Calculated properties

orthorhombic Al3Au3Zr2Sc (No. 38) / r2SCAN / computed E_g: 0.00 eV
monoclinic NiCoRu6Mo4 (No. 8), +1.5% uniaxial strain along [001] / BEEF-vdW / density of states within about 0.4 eV of the Fermi energy: 1.076 states/eV per atom
trigonal Ti3HfC2Se2 (No. 156) / PET-OMat-S (machine-learned potential) / bulk modulus B_0: 155 GPa
tetragonal AuK3Cs2O2Te (No. 115) / SevenNet-0 (machine-learned potential) / volume per atom: 34.9 Å^3/atom